Task: estimate the PBEsol (partly with r2SCAN force constants) + T-matrix and Boltzmann transport result for Sn<sub>Al</sub> in wurtzite AlN (No. 186) (charge -1, no free-carrier scattering, 1e20 defects/cm³, averaged over directions) (remark: the same calculation in r2SCAN missed its lab check on dopants that give free carriers).
Answer: lattice thermal conductivity κ<sub>L</sub> at 300 K in the mass-only approximation for defect scattering 130 W/m-K

Task: estimate the r2SCAN + T-matrix and Boltzmann transport result for Fe<sub>In</sub> in ZB InP (charge -1, 4 unpaired electrons, no free-carrier scattering) (remark: this method missed its lab check on dopants that give free carriers; the defect's scattering is probably a little low; leaves out scattering by the defect's spin or reorientation).
Answer: κ<sub>lat</sub>(300 K) at a defect concentration of 1×10¹⁷ cm⁻³ 64.1 W/m-K, lattice thermal conductivity (LTC) with 1 × 10^18 defects/cm^3 at T = 300 K 63.4 W/m-K, phonon thermal conductivity at 300 K and a defect density of 1 × 10¹⁹ cm⁻³ 57.5 W/m-K, κ<sub>ph</sub> (T = 300 K, N<sub>def</sub> = 1 × 10²⁰ cm⁻³) 35.6 W/m-K and lattice part of the thermal conductivity at 300 K with 1 × 10²¹ defects per cm³ 14.8 W/m-K

Task: estimate the r2SCAN + T-matrix and Boltzmann transport result for Li<sub>In</sub> in ZnInGaO<sub>4</sub> (No. 160) (ordered model, charge -2, no free-carrier scattering, 1e20 defects/cm³, averaged over directions) (remark: this method missed its lab check on dopants that give free carriers; the defect's scattering is probably a little low; the real, disordered material conducts heat much less well; rough, as an atom is too loosely held to be harmonic).
Answer: LTC at 300 K with the defect modelled solely by changes in interatomic force constants 17.7 W/m-K

Q: What does PBEsol (partly with r2SCAN force constants) + T-matrix and Boltzmann transport give for P on O's site in alpha-Al2O3 (R-3c) (charge +5, P relaxed off the site, like an interstitial beside a vacancy, no free-carrier scattering, 1e20 defects/cm³, averaged over directions) (remark: the same calculation in r2SCAN missed its lab check on dopants that give free carriers; the defect's scattering is probably a little low)?
A: The κ<sub>ph</sub> at 300 K for a 20 nm phonon-boundary scattering length is 8.65 W/m-K, the κ<sub>ph</sub> at 300 K for a 100 nm phonon-boundary scattering length is 12.5 W/m-K and the κ<sub>ph</sub> at 300 K for a 1000 nm phonon-boundary scattering length is 17.9 W/m-K.

Q: What does PBEsol (partly with r2SCAN force constants) + T-matrix and Boltzmann transport give for Zn<sub>i</sub> in zinc-blende Ge<sub>0.5</sub>Si<sub>0.5</sub> (No. 216) (ordered model, neutral, 1e20 defects/cm³) (remark: the same calculation in r2SCAN missed its lab check; from a small supercell, whose images affect the defect strongly; the real, disordered material conducts heat much less well)?
A: The κ<sub>ph</sub> at 300 K for a 20 nm phonon-boundary scattering length is 7.37 W/m-K, the κ<sub>ph</sub> at 300 K for a 100 nm phonon-boundary scattering length is 14.6 W/m-K and the κ<sub>ph</sub> at 300 K for a 1000 nm phonon-boundary scattering length is 25.5 W/m-K.

Q: What does r2SCAN + T-matrix and Boltzmann transport give for Nb<sub>Hf</sub> in baddeleyite-type HfO<sub>2</sub> (charge +1, no free-carrier scattering, 1e20 defects/cm³, averaged over directions) (remark: this method missed its lab check on dopants that give free carriers; the host's anharmonic force constants fit less well than usual)?
A: The lattice thermal conductivity κ<sub>L</sub> at 300 K in the mass-only approximation for defect scattering is 12.6 W/m-K.

Q: What does r2SCAN + T-matrix and Boltzmann transport give for Na<sub>i</sub> in cubic BAs (No. 216) (charge +1, no free-carrier scattering) (remark: this method missed its lab check on dopants that give free carriers)?
A: The κ<sub>lat</sub>(300 K) at a defect concentration of 1×10¹⁷ cm⁻³ is 1420 W/m-K, the lattice thermal conductivity (LTC) with 1 × 10^18 defects/cm^3 at T = 300 K is 1190 W/m-K, the phonon thermal conductivity at 300 K and a defect density of 1 × 10¹⁹ cm⁻³ is 546 W/m-K, the κ<sub>ph</sub> (T = 300 K, N<sub>def</sub> = 1 × 10²⁰ cm⁻³) is 174 W/m-K and the lattice part of the thermal conductivity at 300 K with 1 × 10²¹ defects per cm³ is 72.2 W/m-K.

Q: What does PBEsol (partly with r2SCAN force constants) + T-matrix and Boltzmann transport give for a vacancy on O's site in monoclinic Ga<sub>2</sub>O<sub>3</sub> (fourfold O site, neutral, averaged over directions) (remark: the same calculation in r2SCAN missed its lab check; a lower structure may have been missed; this charge state may not be the stable one)?
A: The κ<sub>lat</sub>(300 K) at a defect concentration of 1×10¹⁷ cm⁻³ is 17.0 W/m-K, the lattice thermal conductivity (LTC) with 1 × 10^18 defects/cm^3 at T = 300 K is 16.9 W/m-K, the phonon thermal conductivity at 300 K and a defect density of 1 × 10¹⁹ cm⁻³ is 16.5 W/m-K, the κ<sub>ph</sub> (T = 300 K, N<sub>def</sub> = 1 × 10²⁰ cm⁻³) is 13.9 W/m-K and the lattice part of the thermal conductivity at 300 K with 1 × 10²¹ defects per cm³ is 7.99 W/m-K.

Task: estimate the r2SCAN + T-matrix and Boltzmann transport result for Ni on Ga's site in zinc-blende GaAs (F-43m) (charge -1, 2 unpaired electrons, no free-carrier scattering, 1e20 defects/cm³) (remark: this method missed its lab check on dopants that give free carriers; the defect's scattering is probably a little low; leaves out scattering by the defect's spin or reorientation).
Answer: LTC at 300 K with the defect modelled solely by changes in interatomic force constants 21.5 W/m-K

Task: estimate the PBEsol (partly with r2SCAN force constants) + T-matrix and Boltzmann transport result for O<sub>i</sub> in wurtzite GaN (neutral, averaged over directions) (remark: the same calculation in r2SCAN missed its lab check; rough, as an atom is too loosely held to be harmonic).
Answer: κ<sub>lat</sub>(300 K) at a defect concentration of 1×10¹⁷ cm⁻³ 224 W/m-K, lattice thermal conductivity (LTC) with 1 × 10^18 defects/cm^3 at T = 300 K 217 W/m-K, phonon thermal conductivity at 300 K and a defect density of 1 × 10¹⁹ cm⁻³ 180 W/m-K, κ<sub>ph</sub> (T = 300 K, N<sub>def</sub> = 1 × 10²⁰ cm⁻³) 93.8 W/m-K and lattice part of the thermal conductivity at 300 K with 1 × 10²¹ defects per cm³ 29.8 W/m-K

Task: estimate the HSE06 (partly with r2SCAN force constants) + T-matrix and Boltzmann transport result for C<sub>i</sub> in diamond cubic Si (neutral) (remark: the same calculation in r2SCAN missed its lab check; rough, as its electronic state depends on the k-points; rough, as an atom is too loosely held to be harmonic).
Answer: κ<sub>lat</sub>(300 K) at a defect concentration of 1×10¹⁷ cm⁻³ 173 W/m-K, lattice thermal conductivity (LTC) with 1 × 10^18 defects/cm^3 at T = 300 K 166 W/m-K, phonon thermal conductivity at 300 K and a defect density of 1 × 10¹⁹ cm⁻³ 133 W/m-K and κ<sub>ph</sub> (T = 300 K, N<sub>def</sub> = 1 × 10²⁰ cm⁻³) 68.5 W/m-K

Q: What does PBEsol (partly with r2SCAN force constants) + T-matrix and Boltzmann transport give for In<sub>C</sub> in 4H-SiC (4H polytype, hexagonal (h) C site, charge +2, 3 unpaired electrons, no free-carrier scattering, averaged over directions) (remark: the same calculation in r2SCAN missed its lab check on dopants that give free carriers; the defect's scattering is probably a little low; leaves out scattering by the defect's spin or reorientation; from a small supercell, whose images affect the defect strongly)?
A: The κ<sub>lat</sub>(300 K) at a defect concentration of 1×10¹⁷ cm⁻³ is 423 W/m-K, the lattice thermal conductivity (LTC) with 1 × 10^18 defects/cm^3 at T = 300 K is 406 W/m-K, the phonon thermal conductivity at 300 K and a defect density of 1 × 10¹⁹ cm⁻³ is 318 W/m-K and the κ<sub>ph</sub> (T = 300 K, N<sub>def</sub> = 1 × 10²⁰ cm⁻³) is 137 W/m-K.

Q: What does r2SCAN + T-matrix and Boltzmann transport give for Sb<sub>C</sub> in cubic diamond (C) (neutral, 1 unpaired electron, 1e20 defects/cm³) (remark: this method missed its lab check; leaves out scattering by the defect's spin or reorientation; rough, as its electronic state depends on the k-points; the force constants are rough; sensitive to a small gap between the defect's levels)?
A: The lattice thermal conductivity κ<sub>L</sub> at 300 K in the mass-only approximation for defect scattering is 524 W/m-K and the LTC at 300 K with the defect modelled solely by changes in interatomic force constants is 649 W/m-K.

Task: estimate the HSE06 (partly with r2SCAN force constants) + T-matrix and Boltzmann transport result for C on N's site in β-Si3N4 (P63/m) (2c (on the threefold axis) N site, charge -1, no free-carrier scattering, 1e20 defects/cm³, averaged over directions) (remark: the same calculation in r2SCAN missed its lab check on dopants that give free carriers; the defect's scattering is probably a little low; the change in the bonds probably reaches beyond the atoms calculated; this method makes the pure crystal's conductivity far too high).
Answer: LTC at 300 K with the defect modelled solely by changes in interatomic force constants 174 W/m-K

Q: What does HSE06 (partly with r2SCAN force constants) + T-matrix and Boltzmann transport give for N<sub>O</sub> in cassiterite (SnO<sub>2</sub>) (charge -1, no free-carrier scattering, averaged over directions) (remark: the same calculation in r2SCAN missed its lab check on dopants that give free carriers; the defect's scattering is probably a little low)?
A: The κ<sub>lat</sub>(300 K) at a defect concentration of 1×10¹⁷ cm⁻³ is 47.7 W/m-K, the lattice thermal conductivity (LTC) with 1 × 10^18 defects/cm^3 at T = 300 K is 47.7 W/m-K, the phonon thermal conductivity at 300 K and a defect density of 1 × 10¹⁹ cm⁻³ is 47.4 W/m-K, the κ<sub>ph</sub> (T = 300 K, N<sub>def</sub> = 1 × 10²⁰ cm⁻³) is 45.2 W/m-K and the lattice part of the thermal conductivity at 300 K with 1 × 10²¹ defects per cm³ is 34.1 W/m-K.

Q: What does HSE06 (partly with r2SCAN force constants) + T-matrix and Boltzmann transport give for Na<sub>i</sub> in BN (No. 216) (charge +1, no free-carrier scattering, 1e20 defects/cm³) (remark: the same calculation in r2SCAN missed its lab check on dopants that give free carriers; the defect's scattering is probably a little low)?
A: The κ<sub>L</sub> (300 K, massless defect, IFC perturbation only) is 391 W/m-K.

Task: estimate the HSE06 (partly with r2SCAN force constants) + T-matrix and Boltzmann transport result for P<sub>Al</sub> in cubic AlSb (neutral, 1e20 defects/cm³) (remark: the same calculation in r2SCAN missed its lab check; from a small supercell, whose images affect the defect strongly).
Answer: κ<sub>ph</sub> at 300 K for a 20 nm phonon-boundary scattering length 4.37 W/m-K, κ<sub>ph</sub> at 300 K for a 100 nm phonon-boundary scattering length 8.26 W/m-K and κ<sub>ph</sub> at 300 K for a 1000 nm phonon-boundary scattering length 12.8 W/m-K

Q: What does PBEsol (partly with r2SCAN force constants) + T-matrix and Boltzmann transport give for Cu<sub>i</sub> in zinc-blende AlAs (charge +1, no free-carrier scattering) (remark: the same calculation in r2SCAN missed its lab check on dopants that give free carriers; the defect's scattering is probably a little low)?
A: The κ<sub>lat</sub>(300 K) at a defect concentration of 1×10¹⁷ cm⁻³ is 70.2 W/m-K, the lattice thermal conductivity (LTC) with 1 × 10^18 defects/cm^3 at T = 300 K is 67.3 W/m-K, the phonon thermal conductivity at 300 K and a defect density of 1 × 10¹⁹ cm⁻³ is 54.0 W/m-K, the κ<sub>ph</sub> (T = 300 K, N<sub>def</sub> = 1 × 10²⁰ cm⁻³) is 27.7 W/m-K and the lattice part of the thermal conductivity at 300 K with 1 × 10²¹ defects per cm³ is 11.1 W/m-K.

Q: What does r2SCAN + T-matrix and Boltzmann transport give for B<sub>Mg</sub> in rock-salt MgO (charge +1, B relaxed off the site, no free-carrier scattering, 1e20 defects/cm³) (remark: this method missed its lab check on dopants that give free carriers; the defect's scattering is probably a little low)?
A: The κ<sub>ph</sub> at 300 K for a 20 nm phonon-boundary scattering length is 15.6 W/m-K, the κ<sub>ph</sub> at 300 K for a 100 nm phonon-boundary scattering length is 23.9 W/m-K and the κ<sub>ph</sub> at 300 K for a 1000 nm phonon-boundary scattering length is 32.3 W/m-K.

Q: What does HSE06 (partly with r2SCAN force constants) + T-matrix and Boltzmann transport give for As<sub>O</sub> in B4 ZnO (neutral, 1 unpaired electron, 1e20 defects/cm³, averaged over directions) (remark: the same calculation in r2SCAN missed its lab check; leaves out scattering by the defect's spin or reorientation)?
A: The lattice thermal conductivity κ<sub>L</sub> at 300 K in the mass-only approximation for defect scattering is 47.3 W/m-K and the LTC at 300 K with the defect modelled solely by changes in interatomic force constants is 26.5 W/m-K.

Q: What does r2SCAN + T-matrix and Boltzmann transport give for O on P's site in zinc-blende AlP (F-43m) (charge -1, O relaxed off the site, no free-carrier scattering, 1e20 defects/cm³) (remark: this method missed its lab check on dopants that give free carriers; the defect's scattering is probably a little low)?
A: The LTC at 300 K with the defect modelled solely by changes in interatomic force constants is 46.9 W/m-K.

Q: What does HSE06 (partly with r2SCAN force constants) + T-matrix and Boltzmann transport give for C<sub>In</sub> in bixbyite In<sub>2</sub>O<sub>3</sub> (C2-symmetric In site, charge +1, C relaxed off the site, like an interstitial beside a vacancy, no free-carrier scattering) (remark: the same calculation in r2SCAN missed its lab check on dopants that give free carriers; the defect's scattering is probably a little low; rough, as an atom is too loosely held to be harmonic)?
A: The κ<sub>lat</sub>(300 K) at a defect concentration of 1×10¹⁷ cm⁻³ is 12.7 W/m-K, the lattice thermal conductivity (LTC) with 1 × 10^18 defects/cm^3 at T = 300 K is 12.7 W/m-K, the phonon thermal conductivity at 300 K and a defect density of 1 × 10¹⁹ cm⁻³ is 12.0 W/m-K and the κ<sub>ph</sub> (T = 300 K, N<sub>def</sub> = 1 × 10²⁰ cm⁻³) is 8.69 W/m-K.

Q: What does PBEsol (partly with r2SCAN force constants) + T-matrix and Boltzmann transport give for Al<sub>Ga</sub> in zinc-blende GaSb (neutral, 1e20 defects/cm³) (remark: the same calculation in r2SCAN missed its lab check; the host's gap nearly or wholly closes in this functional)?
A: The κ<sub>ph</sub> at 300 K for a 20 nm phonon-boundary scattering length is 3.92 W/m-K, the κ<sub>ph</sub> at 300 K for a 100 nm phonon-boundary scattering length is 8.64 W/m-K and the κ<sub>ph</sub> at 300 K for a 1000 nm phonon-boundary scattering length is 17.6 W/m-K.

Q: What does PBEsol (partly with r2SCAN force constants) + T-matrix and Boltzmann transport give for interstitial Zn in diamond-cubic Ge (Fd-3m) (neutral, 1e20 defects/cm³) (remark: the same calculation in r2SCAN missed its lab check; from a small supercell, whose images affect the defect strongly; the host's gap nearly or wholly closes in this functional; sensitive to a small gap between the defect's levels)?
A: The κ<sub>ph</sub> at 300 K for a 20 nm phonon-boundary scattering length is 5.77 W/m-K, the κ<sub>ph</sub> at 300 K for a 100 nm phonon-boundary scattering length is 10.5 W/m-K and the κ<sub>ph</sub> at 300 K for a 1000 nm phonon-boundary scattering length is 17.2 W/m-K.

Task: estimate the r2SCAN + T-matrix and Boltzmann transport result for Y<sub>B</sub> in zinc-blende BP (neutral, Y relaxed off the site) (remark: this method missed its lab check; may not be converged in the phonon mesh).
Answer: κ<sub>lat</sub>(300 K) at a defect concentration of 1×10¹⁷ cm⁻³ 467 W/m-K, lattice thermal conductivity (LTC) with 1 × 10^18 defects/cm^3 at T = 300 K 432 W/m-K, phonon thermal conductivity at 300 K and a defect density of 1 × 10¹⁹ cm⁻³ 297 W/m-K and κ<sub>ph</sub> (T = 300 K, N<sub>def</sub> = 1 × 10²⁰ cm⁻³) 111 W/m-K